Crystal	Space group	System	Functional	Computed band gap [eV]
intermetallic Co2Pt3PdNi2	No. 25	under biaxial strain of -3% in the (100) plane	revTPSS	0.00
ZrPtSi	F-43m	-1% biaxial strain in the (001) plane	GW (G₀W₀@LDA)	1.60